Calculated properties

1. AsCdNa(110) surface (space group F-43m), 13.8 Å film: r2SCAN ionization potential 3.7 eV
2. Ga2InP3(100) surface (space group C2/m), 17.9 Å film: HSE06 ionization potential 5.0 eV
3. ordered WS1.5Te0.5 (space group Cm), two-dimensional crystal, 1 layer: HISS (remark: doubtful) ionization potential 6.4 eV
4. Au2BrCs3(101) surface (space group P4/mmm), 8.0 Å film: MS1 ionization potential 2.9 eV
5. LiCN4H2O (space group P-1), two-dimensional crystal, 1 layer: HSE12 ionization potential 6.6 eV
6. Cu2SnS2Se (space group Cmc21), (110) surface, 17.3 Å film: N12-SX ionization potential 5.2 eV
7. BLaS3(100) surface (space group P21/m), 5.0 Å film: LAK ionization potential 6.0 eV
8. Ba4N2HBr (space group R-3m), (11-20) surface, 10.0 Å film: LDA ionization potential 1.8 eV
9. K2TiF5 (space group Immm), (100) surface, 4.0 Å film: HSE06 ionization potential 3.3 eV
10. Ga3SSeTe, two-dimensional crystal: HISS (remark: doubtful) ionization potential 6.0 eV
11. CdHgTe4Zn2(010) surface (space group Cm), 8.8 Å film: PBEsol+D3(BJ) ionization potential 5.3 eV
12. Pb4S2SeTe(10-10) surface (space group R-3m), 6.2 Å film: r²SCAN+rVV10 ionization potential 4.7 eV
13. Al2Cs2P2S(010) surface (space group C2/m), 9.9 Å film: TASK ionization potential 3.6 eV
14. Sc2CS (space group P63/mmc), (11-20) surface, 6.8 Å film: rev-vdW-DF2 ionization potential 4.4 eV
15. In4S2Se3Te, two-dimensional crystal: HSE06 (remark: doubtful) ionization potential 6.2 eV
16. RbLiCdS2 (space group C2/m), (010) surface, 4.2 Å film: PBEsol ionization potential 4.9 eV
17. As4Ga5N(100) surface (space group Imm2), 5.8 Å film: BEEF-vdW ionization potential 5.3 eV
18. FrGaS2(100) surface (space group C2/c), 10.3 Å film: r2SCAN ionization potential 5.1 eV
19. SrCuInSe3 (space group P21/m), (010) surface, 8.1 Å film: r²SCAN+D3(BJ)-ATM ionization potential 5.2 eV
20. ordered Cs0.25Rb0.75Au(11-20) surface (space group R-3m), 11.5 Å film: HSE06 ionization potential 3.6 eV
21. Si(100) surface (space group C2/m), 12.0 Å film, hydrogen-capped: r²SCAN+rVV10 ionization potential 4.8 eV
22. WSTe, neutral S-on-W antisite (6-fold site) in a sheet, 36-atom cell: LAK ionization potential 4.8 eV
23. InSbSe (space group Pm), two-dimensional crystal, 2 layers: rVV10 (remark: doubtful) ionization potential 4.7 eV
24. ScSe2, (001)-cut slab, about 10 Å thick, with S for the outermost Se: TASK ionization potential 5.9 eV
25. CdSiPAs (space group Cc), (010) surface, 12.2 Å film: r²SCAN+D3(BJ) ionization potential 5.5 eV
26. ordered Cd0.5Hg0.5Te(001) surface (space group Pnma), 18.0 Å film: WC ionization potential 4.8 eV
27. YGe2NbO6 (space group Amm2), (010) surface, 12.4 Å film: HSE06 ionization potential 6.7 eV
28. 2H-CuO2Y(11-20) surface, 8.8 Å film: PBEsol ionization potential 3.7 eV
29. LiAuH2 (space group R-3m), (11-20) surface, 14.1 Å film: HSE12 ionization potential 5.4 eV
30. AgInSe2(100) surface (space group Pna21), 11.0 Å film: HSE06 ionization potential 6.1 eV
31. GaBAs2 (space group P3m1), (11-20) surface, 7.3 Å film: PBEsol ionization potential 4.9 eV
32. alpha-AlBr4Cu(101) surface (space group P-42c), 15.0 Å film: PBEsol+D3(BJ) ionization potential 5.7 eV